crystal & functional & work of separation per unit area [J/m2] & shortest interfacial contact distance [Å] & interface dipole potential [eV] \\
\hline
cubic KMgF₃(110) grown on rhombohedral BiFeO₃(11-20) & r2SCAN+rVV10 & 1.85 & 2.00 & -0.333 \\